DFT (PBEsol) predicts that Ag2AuGa4 [C2/m] has a K0 of 63 GPa.

PET-OMat-S (machine-learned potential) gives lanthanum platinum arsenide (LaPt₅As) [#123] a K0 of 151 GPa.

MACE-MPA-0 (machine-learned potential) gives titanium vanadium aluminum nitride (Ti₃VAl₂N₂) [#164] (P-3m1 order with 17% unlike pairs) a K0 of 173 GPa.

SevenNet-l3i5 (machine-learned potential) predicts that rubidium platinum fluoride (RbPtF₆) [#166] has a K0 of 14 GPa.

r2SCAN meta-GGA predicts that Li₃In intermetallic [#139] has a K0 of 26 GPa.

PET-OMat-S (machine-learned potential) predicts that CoPdNi₄ intermetallic [#6] has a K0 of 190 GPa.

DFT (PBEsol) gives TaW6Nb [P4/mmm] a K0 of 291 GPa.

PET-OMat-S (machine-learned potential) gives BaHg2BiSb [P21/m] a K0 of 33 GPa.

r2SCAN meta-GGA predicts that MnFe₈Pt₃Pd₄ intermetallic [#99] (on the lattice of MnFe8Co3Pd4) (remark: doubtful) has a K0 of 252 GPa.

PET-OMat-S (machine-learned potential) predicts that UCo4Ga [F-43m] has a K0 of 178 GPa.

DFT (PBEsol) predicts that MgY2GaO [P4/mmm] has a K0 of 86 GPa.

PET-OMat-S (machine-learned potential) gives titanium silicide (Ti₂Si) [#140] (on the lattice of Ti2Ge) a K0 of 113 GPa.

DFT (PBEsol) predicts that MnNiSe₂O₈ [#164] (remark: not the ground state) has a K0 of 96 GPa.

r2SCAN meta-GGA gives TiTe3 [P4/mmm] a K0 of 56 GPa.

r2SCAN meta-GGA predicts that B₆P₃AsSb₂ [#156] has a K0 of 136 GPa.

r2SCAN meta-GGA gives FePt2Co [Pmmm] a K0 of 222 GPa.